{"compound": "rhombohedral ScRh(BO3)2", "space_group": "R-3", "method": "r2SCAN", "mean atomic volume [A^3/atom]": 10}